formula, space group, method, result
Ag4O3, C2/c, r2SCAN, number of electrons in occupied 4d states per Ag atom 9.6; EF-referenced center of mass of the occupied Ag 4d partial DOS -3.90 eV; number of electrons in occupied 2p states per O atom 5.0; EF-referenced center of mass of the occupied O 2p partial DOS -4.32 eV
Li3Mn2FeO6, C2/m, r2SCAN+U, total magnetic moment per atom 0.00 μ_B/atom
Rb2Np2SnSe6, C2/m, r2SCAN+rVV10, "tin 5s band centre (filled states only, valence band top at zero) -5.02 eV; number of electrons in occupied 5p states per Sn atom 1.6; number of electrons in occupied 4p states per Se atom 4.6; selenium 4p band centre (filled states only, valence band top at zero) -2.17 eV"
ordered HfPdCuIn0.5Ga0.5, P-4m2, r2SCAN, number of electrons in occupied 5d states per Hf atom 3.1; EF-referenced center of mass of the occupied Hf 5d partial DOS -2.70 eV; number of electrons in occupied 4d states per Pd atom 9.2; EF-referenced center of mass of the occupied Pd 4d partial DOS -3.84 eV; number of electrons in occupied 3d states per Cu atom 9.7; EF-referenced center of mass of the occupied Cu 3d partial DOS -3.41 eV
Ti5Ge2Sb2, Cmce, r2SCAN, nearest-neighbour bond length d(Ti–Ge) 2.61 Å; nearest-neighbour bond length d(Ti–Sb) 2.78 Å
Nb4VMo5, P4/mmm, r2SCAN, mean Bader basin volume V_Bader of Nb 14.9 Å^3; mean Bader basin volume V_Bader of V 11.4 Å^3; mean Bader basin volume V_Bader of Mo 18.2 Å^3
Sc2Pd3Si5, Ibam, r2SCAN, plasma frequency ωp 3.22 eV; root-mean-square Fermi velocity 4.75 ×10⁵ m/s; product of resistivity and mean free path 24.2 ×10⁻¹⁶ Ω m²; smallest principal plasma frequency 2.45 eV; largest intraband plasma frequency 3.66 eV; ρ × λ (best axis) 18.4 ×10⁻¹⁶ Ω m²
ZnNiVO4, C222_1, r2SCAN+U, elastic stiffness C11 242 GPa; elastic stiffness C12 157 GPa; elastic stiffness C13 158 GPa; elastic stiffness C22 253 GPa; elastic stiffness C23 147 GPa; elastic stiffness C33 247 GPa
CrSe3, P2_1/m, r2SCAN+rVV10, energy above hull (E_hull) 106 meV atom⁻¹; energy of cohesion 3.38 eV atom⁻¹; density ρ 5.27 g/cm3
CoInTiSe3, P2_1/m, r2SCAN, mean net atomic charge of Co from Bader analysis 0.47 e; mean net atomic charge of In from Bader analysis 0.65 e; mean net atomic charge of Ti from Bader analysis 1.65 e; mean net atomic charge of Se from Bader analysis -0.92 e
Au3AlBi2, Pm, r2SCAN, absorption cross section per unit volume of a small sphere in water from 400 to 700 nm 9.4 μm²/μm³; absorption cross section per unit volume of a small sphere in water from 700 to 1350 nm 2.9 μm²/μm³
LiPaVS4, Imma, r2SCAN, effective electron mass in the b direction 3.4 m_0; a-axis electron effective mass 5.0 m_0; me*[001] 44 m_0
SrMgNi8Sn4, I422, r2SCAN, E_f -0.22 eV atom⁻¹
Ba2CaFeO6, Fm-3m, r2SCAN+U, V/N 14.0 A^3/atom
Y6ZnBi2, P-62m, r2SCAN+rVV10, number of electrons in occupied 6p states per Bi atom 3.8; EF-referenced center of mass of the occupied Bi 6p partial DOS -3.18 eV
CaMgPd4Sn2, R-3m, r2SCAN, absorption cross section per unit volume of a small sphere in water from 400 to 700 nm 30 μm²/μm³; absorption cross section per unit volume of a small sphere in water from 700 to 1350 nm 6.9 μm²/μm³